{"compound": "(1 0 0)-oriented HoB12 surface", "space_group": "Fm-3m", "system": "terminated by 4 B, with 4 B beneath", "method": "DFT-r2SCAN", "WF [eV]": 5.13, "experimental value": "HoB12 (phase not stated): work function = 4.43 eV (compact sample, effective value at 1900 K, thermionic emission)"}
{"compound": "Cu2ZnSiS4", "space_group": "Pmn21", "system": "(010) surface, ending in Cu2S2 over SiS", "method": "DFT-r2SCAN", "mean of the two principal surface stresses (tension positive) [N/m]": -0.1}